CoNi₃Sn₄ intermetallic in P2/m / DFT (PBEsol) / d_avg (Sn site to first-shell neighbours): 2.694 angstrom
cubic perovskite RbCdF₃, shear strain of +2.25% between the [001] and [110] directions / DFT (PBE) (remark: doubtful) / m_h* (harmonic average over directions): 1.007 m_e
SnVS₂Se₂ in P6̄m2 / DFT (PBEsol) (remark: doubtful: it includes the strain energy of another functional's geometry) / E_form: -0.4 eV atom⁻¹
rubidium scandium hafnium oxide (RbScHf₂O₆) in Amm2, at 5 GPa / DFT (PBE) / m_h* (harmonic average over directions): 1.799 m_e
AgScSSe in Cc / mBJ (remark: doubtful) / m_h* (harmonic average over directions): 1.332 m_e
Nb2S5 in Pbam / DFT (PBE) / electron effective mass: 0.36 m_e
ordered Rb₀.₅Li₀.₅NbO₃ in R32 / HSE06@PBE / calculated direct gap E_g,dir: 3.631 eV
cerium ruthenium iron silicide (Ce₂RuFeSi₂) in P4̄m2 / DFT-LDA / net spin moment: 0.0 μB/atom
rock-salt CrN in Fm-3m, -3% uniaxial strain along [111] / DFT (PBE) (remark: not the ground state) / net spin moment: 1.2 μB/atom
zirconium tungsten nitride (ZrWN₂) in P3m1, using the TiWN₂ cell parameters / DFT (PBE) / calculated energy band gap: 0.0 eV
4Hc-TaSe₂ in P6₃mc / PET-MAD-S 1.6 (machine-learned potential) (remark: doubtful: it includes the strain energy of another functional's geometry) / E_form: -0.9 eV atom⁻¹
MnFePtCo₅ intermetallic in Pmmm, ε_[010] = +1%, uniaxial / DFT (PBE) / DOS within ~0.2 eV of E_F: 1.197 states/eV per atom / spin polarisation in the vicinity of the Fermi level: -42.53 % / largest atomic spin magnetic moment: 3.068 Bohr magnetons / strain energy E_s: 0.761 meV per atom / uniaxial stress σ (positive in tension): 2.102 GPa